Simulation summary

compound & symmetry & case & method & remark & electron effective mass [m₀] & measured \\
\hline
Ca$_{3}$O$_{2}$Se & P$\bar{3}$m1 & - & DFT (r2SCAN) & - & 0.50 & - \\
Mg$_{2}$GeO$_{2}$Se$_{2}$ & Cm & -4.5% uniaxial strain along [010] & DFT-PBEsol & - & 0.27 & - \\
InSc$_{2}$YN$_{4}$ & I4/mmm & - & r2SCAN+D3(BJ) & - & 0.36 & - \\
ordered Al$_{0.5}$In$_{0.5}$GaS$_{3}$ & R3 & -1.2% biaxial strain in the (0001) plane & DFT-PBEsol & - & 0.12 & - \\
Al$_{2}$GaB$_{3}$N$_{6}$ & P3m1 & +1.5% shear strain between [11-20] and [1-100] & AM05 & - & 0.57 & - \\
PbF2 & Fm-3m & - & DFT-PBEsol & - & 0.68 & - \\
AlB$_{3}$N$_{4}$ & Imm2 & - & GFN1-xTB (tight binding) & doubtful: it relaxed to a cell whose proportions differ from the given one's by over 8% & 1.40 & - \\
AlInAsCl & R3m & - & DFT (r2SCAN) & - & 0.52 & - \\
BiCuBr$_{2}$I$_{2}$ & P2/m & - & PBE+D3(BJ) & - & 0.44 & - \\
ordered W$_{0.25}$Mo$_{0.75}$Se$_{0.5}$Te$_{1.5}$ & Cm & -1.5% uniaxial strain along [010] & vdW-DF-cx & doubtful & 0.54 & - \\
SnCdO$_{2}$ & P4mm & - & LDA+U & - & 0.36 & - \\
ordered Si$_{0.5}$Ge$_{2.5}$N$_{4}$ & Pm & - & DFT-PBEsol & - & 0.29 & - \\
Ga3P2N & Cmc21 & +2.4% uniaxial strain along [001], other dimensions held & vdW-DF-cx & - & 0.11 & - \\
Si$_{2}$As$_{3}$PO$_{14}$ & P1 & +2% biaxial strain in the (001) plane & RPBE & - & 0.48 & - \\
rubidium germanium iodide & P2$_{1}$/m & - & DFT (LDA) & - & 0.56 & - \\
Al$_{2}$BP$_{3}$ & P3m1 & - & rev-vdW-DF2 & - & 0.35 & - \\
Al$_{5}$GaP$_{6}$ & Cm & - & DFT (LDA) & doubtful & 0.33 & - \\
Al$_{2}$YInN$_{4}$ & P3m1 & - & DFT (r2SCAN) & - & 0.23 & - \\
WMo3Te8 & Pmm2 & - & r2SCAN+rVV10 & doubtful & 0.48 & - \\
ordered SnS$_{0.25}$Se$_{0.5}$Te$_{0.25}$ & Pm & - & LAK & doubtful & 0.25 & - \\
14H-silicon carbide & - & - & DFT (r2SCAN) & - & 0.46 & SiC (phase not stated): electron mass = 0.6 m_e \\
PtCs$_{2}$C$_{2}$ & P$\bar{3}$m1 & -2.25% biaxial strain in the (10-10) plane & AM05 & - & 0.27 & - \\
NbNa$_{3}$O$_{8}$ & I$\bar{4}$2m & -2% biaxial strain in the (001) plane & DFT-PBE & - & 1.28 & - \\
orthorhombic silver sulfate & - & -3% biaxial strain in the (100) plane, other dimensions held & mBJ & - & 0.55 & - \\
Hf$_{3}$Si$_{3}$N$_{8}$ & R$\bar{3}$m & - & DFT-PBEsol & - & 0.48 & - \\
ordered ZnTe$_{0.25}$Se$_{0.75}$ & P$\bar{4}$3m & - & GLLB-SC & - & 0.11 & - \\
ordered Ge$_{0.125}$Si$_{0.875}$ & Cm & on the lattice of SnSi7 & DFT-PBEsol & doubtful & 0.27 & - \\
ordered GeS$_{0.25}$Se$_{0.75}$ & Cc & - & rev-vdW-DF2 & - & 0.25 & - \\
AlBiO$_{3}$ & Cm & - & DFT-PBEsol & - & 0.43 & - \\
ordered AlAs$_{0.5}$Sb$_{0.5}$ & C222 & - & PW91 & - & 0.20 & - \\
Ga4Se3S & P3m1 & -4.5% biaxial strain in the (0001) plane & r2SCAN+D3(BJ) & - & 0.54 & - \\
lithium nitride & P6/mmm & +1% biaxial strain in the (0001) plane & DFT-PBEsol & - & 0.31 & - \\